Calculations on I4/mcm CoSn2(100) on P63mc ZnO(10-10) with r2SCAN+rVV10 with HSE06 band edges (remark: this method failed a lab check: a barrier's change between two metals on one substrate) yield an n-type Schottky barrier of 0.00339 eV and a p-type Schottky barrier of 2.52 eV. With r²SCAN, we obtain for Ba2PbTiO6 [Fm-3m] an incompressibility of 151 GPa. With r2SCAN+rVV10 with HSE06 band edges, we obtain for monoclinic InTaO4(010) grown on columbite MgNb2O6(010) a band offset VBM(InTaO4) − VBM(MgNb2O6) of 0.0154 eV and a band offset CBM(InTaO4) − CBM(MgNb2O6) of 0.192 eV. With HSE06 with spin–orbit coupling, we obtain for a CdSe/CdMgSe (Cd fraction 0.875) heterostructure, strained to ZnTe (001) a band offset CBM(Cd0.875Mg0.125Se) − CBM(CdSe) of 0.138 eV, a band offset VBM(CdSe) − VBM(Cd0.875Mg0.125Se) of 0.0954 eV, a calculated bandgap of CdSe of 1.38 eV and a calculated bandgap of Cd0.875Mg0.125Se of 1.62 eV. Calculations on an AlN/AlGaN (Al fraction 0.75) heterostructure, strained to AlN (0001) with HSE06 with spin–orbit coupling yield a band offset CBM(Al0.75Ga0.25N) − CBM(AlN) of -0.467 eV, a calculated bandgap of AlN of 5.64 eV and a calculated bandgap of Al0.75Ga0.25N of 5.04 eV. With r2SCAN+rVV10 with HSE06 band edges, we obtain for cubic LiBr(100) grown on tetragonal AgAuF4(100) a band offset VBM(LiBr) − VBM(AgAuF4) of 0.837 eV and a band offset CBM(LiBr) − CBM(AgAuF4) of 4.67 eV. With r2SCAN+rVV10, we obtain for bcc Cs(110)/cubic BP(110) (remark: this method failed a lab check: work of separation) a work of separation W_sep of 0.911 J m-2. Calculations on tetragonal Ba2HfS4(001) grown on Ruddlesden-Popper Ba2ZrS4(001) with r2SCAN+rVV10 with HSE06 band edges yield a band offset VBM(Ba2HfS4) − VBM(Ba2ZrS4) of -0.0657 eV and a band offset CBM(Ba2HfS4) − CBM(Ba2ZrS4) of 0.195 eV. With r2SCAN+rVV10 with HSE06 band edges, we obtain for Fm-3m Al(111) on Fm-3m BaF2(111) (remark: this method failed a lab check: a barrier's change between two metals on one substrate) an n-type Schottky barrier of 2.33 eV and a p-type Schottky barrier of 6.51 eV. Calculations on an Er/Si(001) stack with r2SCAN with HSE06 band edges (remark: this method failed a lab check: a barrier's change between two contacts on one III–V crystal; this method failed a lab check: a barrier's change between two nitrides or other such compounds on Si or Ge; 4f levels left out) yield an n-type Schottky barrier of 0.0251 eV and a p-type Schottky barrier of 1.09 eV. In experiments on Er on Si, the Schottky barrier for electrons is 0.39 eV (n-type; contact is a silicide of the listed metal) and the Schottky barrier for holes is 0.68 eV (p-type Si). With r2SCAN+rVV10 with HSE06 band edges, we obtain for cubic KBr(100) grown on tetragonal BaHI(001), lattice match 2 a band offset VBM(KBr) − VBM(BaHI) of -0.563 eV and a band offset CBM(KBr) − CBM(BaHI) of 1.46 eV. With r2SCAN+rVV10 with HSE06 band edges, we obtain for cubic SrO(100) grown on rhombohedral CaCO3(10-14) a band offset VBM(SrO) − VBM(CaCO3) of 1.51 eV and a band offset CBM(SrO) − CBM(CaCO3) of -0.846 eV. With r2SCAN+rVV10 with HSE06 band edges, we obtain for P63/mmc Ti2AlC(0001) on F-43m BN(100), fit 2 (remark: this method failed a lab check: a barrier's change between two metals on one substrate) an n-type Schottky barrier of 2.47 eV and a p-type Schottky barrier of 3.32 eV. Calculations on amorphous Al2Zr2O7 on 4H-SiC with r²SCAN (remark: a learned potential made the glass) yield a gate dielectric density of 4.21 g/cm3 and an ε∞ of the gate dielectric of 3.60. With r2SCAN+rVV10, we obtain for the TiN(001)/zircon-type ZrSiO4(100) interface (remark: this method failed a lab check: a work of adhesion's change between two substrates) a work of separation W_sep of 0.760 J m-2, a work of adhesion (capped at twice the metal surface energy) of 0.760 J m-2 and a contact angle of 125 degrees. With r2SCAN+rVV10, we obtain for Fm-3m DyH2(110) on Fm-3m CaS(100) a shortest distance across the interface of 2.53 angstrom and a potential step due to the interface dipole of -0.365 eV. With r2SCAN+rVV10 with HSE06 band edges, we obtain for P-42m AgIn5Se8(001) on F-43m SiGe(110) a band offset VBM(AgIn5Se8) − VBM(SiGe) of -0.280 eV and a band offset CBM(AgIn5Se8) − CBM(SiGe) of -0.107 eV. With r2SCAN with HSE06 band edges, we obtain for a V3Si/InAs(001) stack (remark: this method failed a lab check: a barrier's change between two contacts on one III–V crystal; this method failed a lab check: a barrier's change between two nitrides or other such compounds on Si or Ge) an n-type Schottky barrier of -0.261 eV and a p-type Schottky barrier of 0.510 eV. With r2SCAN+rVV10 with HSE06 band edges, we obtain for cubic LaAlO3(100) grown on monoclinic BiVO4(010) a band offset VBM(LaAlO3) − VBM(BiVO4) of 0.169 eV and a band offset CBM(LaAlO3) − CBM(BiVO4) of 1.90 eV. With r2SCAN+rVV10, we obtain for rhombohedral CdCl2(0001)/hexagonal K3P(10-10) a work of separation W_sep of 0.250 J m-2, a shortest distance across the interface of 3.03 angstrom and a potential step due to the interface dipole of 1.95 eV. Calculations on Cu2Mg3S4 [P42/nmc, No. 137] with r²SCAN yield a volume per atom of 20 Å^3/atom. Calculations on cubic ZnS(100) grown on pyroxene-type BiGaO3(001) with r2SCAN+rVV10 with HSE06 band edges yield a band offset VBM(ZnS) − VBM(BiGaO3) of 0.295 eV and a band offset CBM(ZnS) − CBM(BiGaO3) of 0.758 eV. Calculations on Fm-3m LiCl(100) on I-42d CuBS2(101) with r2SCAN+rVV10 yield a work of separation W_sep of 0.355 J m-2, a shortest distance across the interface of 2.37 angstrom and a potential step due to the interface dipole of -1.43 eV. Calculations on Pnma TlAgTe(001) on Pnma ScAlO3(110) with r2SCAN+rVV10 yield a work of separation W_sep of 0.921 J m-2, a shortest distance across the interface of 2.28 angstrom and a potential step due to the interface dipole of 0.438 eV. Calculations on hexagonal HfB2(11-20)/orthorhombic Ba2ZnBi2(110) with r2SCAN+rVV10 yield a shortest distance across the interface of 2.54 angstrom and a potential step due to the interface dipole of 2.25 eV. With r2SCAN+rVV10, we obtain for Fm-3m CaF2(110) on P42/mnm ZnF2(110) a work of separation W_sep of 0.724 J m-2, a shortest distance across the interface of 1.92 angstrom and a potential step due to the interface dipole of -2.10 eV. Calculations on WC-type niobium nitride [P-6m2, No. 187] (partner: Ni(111)) with r²SCAN yield a r²SCAN adhesion energy per unit area on nickel (111) of 4.94 J m-2 and a wetting ratio with the nickel (111) surface calculated using the r²SCAN meta-GGA of 1.16. Calculations on R-3m PtCoO2(01-12) on P21/c ZrO2(11-1) with r2SCAN+rVV10 with HSE06 band edges (remark: this method failed a lab check: a barrier's change between two metals on one substrate) yield an n-type Schottky barrier of 2.12 eV and a p-type Schottky barrier of 3.09 eV. Calculations on P4/nmm SrHCl(001) on P4/nmm CaHI(001) with r2SCAN+rVV10 yield a work of separation W_sep of 0.317 J m-2, a shortest distance across the interface of 3.78 angstrom and a potential step due to the interface dipole of 0.0542 eV. Calculations on P-6m2 WC(10-11) on P-6m2 ZrTe(10-11), fit 2 with r2SCAN+rVV10 yield a work of separation W_sep of 3.07 J m-2, a shortest distance across the interface of 2.35 angstrom and a contact potential Vc of 0.479 eV. Calculations on hexagonal Pt2B(0001)/cubic Si(100), lattice match 4 with r2SCAN+rVV10 (remark: this method failed a lab check: work of separation) yield a work of separation W_sep of 3.64 J m-2. Calculations on Fm-3m Al(100) on C2/m Ga2O3(100) with r2SCAN+rVV10 (remark: this method failed a lab check: work of separation) yield a work of separation W_sep of 0.643 J m-2.